DFT results

wurtzite-structured AlN(0001) thin film with ruthenium (0001) top and bottom electrodes shorted together, 8 cation planes thick, hcp Ru strained to fit the film, abrupt single-domain model, with 1/3 N added for each outermost cation at its top interface, polarized toward the top interface / LDA on r2SCAN+rVV10 geometries (remark: not checked against measurements; includes any change in the interface's reconstruction) / ΔE vs. the stoichiometric interface (ref. N₂, 0 K, uncorrected): -1.49 eV per N added
orthorhombic (Pca2_1) ZrO₂(001) ferroelectric capacitor with Mo(110) electrodes at zero bias, 8 cation planes thick, bcc Mo strained to fit the film, abrupt single-domain model, polarization counted from cubic fluorite, with 1/2 N added for each outermost cation at its top interface, polarized away from the top interface / r2SCAN+rVV10 (remark: not checked against measurements; includes any change in the interface's reconstruction) / ΔE vs. the stoichiometric interface (ref. N₂, 0 K, uncorrected): -2.05 eV per N added